{"formula": "ordered CdTe0.25S0.75", "sg": "P-43m, no. 215", "xc": "PET-OMAD-S (machine-learned potential)", "CdTe–CdS mixing energy (F-43m endmembers as reference) [meV atom⁻¹]": 28.92}
{"formula": "ordered CdTe0.75S0.25", "sg": "P-43m, no. 215", "xc": "hybrid DFT (HSE06)", "remark": "doubtful: it includes the strain energy of another functional's geometry", "CdTe–CdS mixing energy (F-43m endmembers as reference) [meV atom⁻¹]": 28.74}